DFT results

rev-vdW-DF2 predicts that the reaction SiHBr2* → SiHBr* + Br* on Si-terminated hexagonal MoSi2(10-11) (remark: the surface itself rearranges; the path may not begin at the reactant's pose) has a Si-Br distance in the transition state (breaking bond) of 2.67 Å and a zero-point correction to the forward barrier of -0.02 eV.